We ran PBEsol ΔSCF on r2SCAN geometries on an oxygen–scandium divacancy in cubic Sc2O3 (charge -1, on the Sc site with 6 O at 2.08 to 2.16 Å, atom: Sc with 6 O at 1.99 to 2.23 Å, 3.1 Å from the defect) (remark: such values missed their lab check, which had only other elements) and found that its Sc 2p binding energy shift with respect to the corresponding site in the pristine bulk is -0.68 eV and its ΔEB(Sc 2p) relative to the perfect-crystal Sc site average is -0.62 eV.